Simulation summary

a (100)-oriented AlPd$_4$Ni surface [Cmmm] was studied in DFT (r2SCAN), where its surface energy equals 1.7 J/m².
The (01-15) surface of V4Mn2CoSi [R-3m] was studied in DFT (r2SCAN), where its surface energy equals 2.4 J/m².
Within r2SCAN+D4, a (1$\bar{1}$0)-oriented HfH$_2$TeO$_6$ surface [P1] is found to have a surface energy of 0.8 J/m².
a (010)-oriented Ni$_4$GeAs surface [Pmn2$_1$] (nonmagnetic calculation) was studied in DFT (r2SCAN), where its surface energy equals 1.0 J/m².
a (100)-oriented AlRe$_3$WTa$_7$Ti$_4$ surface [Fm$\bar{3}$m] was studied in DFT-PBEsol, where its surface energy equals 2.6 J/m².
Within DFT (r2SCAN), a (010)-oriented CoNb$_5$ surface [Cmmm] (nonmagnetic calculation) is found to have a surface energy of 2.3 J/m².
a (2$\bar{1}$$\bar{1}$3)-oriented Ga$_3$Ni$_4$Si surface [R3] (nonmagnetic calculation) was studied in DFT (r2SCAN), where its surface energy equals 1.6 J/m².
A (0 0 1) slab of B2Co2Dy [#139] (another cut, no spin) was studied in DFT (r2SCAN), where its surface energy equals 2.1 J/m².
a (0001)-oriented TiCrMnO$_7$ surface [P$\bar{3}$] was studied in r2SCAN+U+rVV10, where its surface energy equals 0.2 J/m².
Within DFT-PBEsol, a (230)-oriented AlThLa$_5$Ge$_5$ surface [P2$_1$/m] is found to have a surface energy of 1.0 J/m².
The (001) surface of TaNb2O6 [P21/c] was studied in DFT (r2SCAN), where its surface energy equals 1.5 J/m².
a (0001)-oriented Ga$_3$Mo$_2$Zr$_3$B surface [P6$_3$/mcm] was studied in DFT-PBEsol, where its surface energy equals 2.4 J/m².
The (10$\bar{1}$2) facet of bismuth diselenide (BiSe$_2$) [P$\bar{3}$m1] was studied in r2SCAN+rVV10, where its surface energy equals 0.2 J/m².
The (101) surface of HfNiAl [Imma] (no spin) was studied in DFT (r2SCAN), where its surface energy equals 2.0 J/m².
Within DFT (r2SCAN), a (01$\bar{1}$2)-oriented Ga$_8$YLa$_7$O$_{24}$ surface [R32] is found to have a surface energy of 1.2 J/m².
The (001) surface of BaMgSbF [P4/nmm] was studied in DFT (r2SCAN), where its surface energy equals 0.7 J/m².